With r2SCAN, we obtain for a neutral Ge vacancy defect in cubic Fe<sub>13</sub>Ge<sub>3</sub> (Pm-3m, #221) (Ge-rich regime) (remark: ends as Fe on Ge's site beside a vacancy of Fe) a unrelaxed formation energy of 2.57 eV and a change of net moment of 1.1 μB.
Calculations on the (0001) surface of Ga3AlO6 (R-3) (ending in Ga over 3 O and Al) with r2SCAN yield a computed gap at face of 4.07 eV.
Calculations on O vacancy in A-type Y2O3 (P-3m1) (site 1a at 0 0 0) with HSE06 (remark: further charges may be stable) yield a transition level above valence band (+2/0) of 4.39 eV and a transition level below conduction band (+2/0) of 1.36 eV.
With r²SCAN with HSE06 band edges, we obtain for Ba vacancy in CsBa2Ta3O10 (P4/mmm) (in the growth that favours it most) a formation energy with Fermi level in mid gap of 2.14 eV.
With r2SCAN, we obtain for the (010) facet of triclinic Mn<sub>2</sub>Al<sub>13</sub> (P-1, #2) (terminated by Al over MnAl<sub>2</sub>) a tensile surface stress averaged over directions of 1.0 N/m.
Calculations on the (101) surface of D022 VPt3 (I4/mmm) (ending in half a plane of V over Pt) with r2SCAN yield a moment within spheres of topmost atoms (V) of 1.70 μB.
Calculations on scheelite-type CaSeO<sub>4</sub> with r²SCAN with HSE06 band edges (remark: only lower bounds) yield a p type limit above valence band of 1.88 eV and a n type limit below conduction band of 1.18 eV.
With HSE06, we obtain for the (100) facet of cubic DyNiBi (F-43m, #216) (terminated by a half-occupied layer of Ni over DyBi, from the bulk band edges) (remark: 4f levels left out) an ionization energy of 3.65 eV.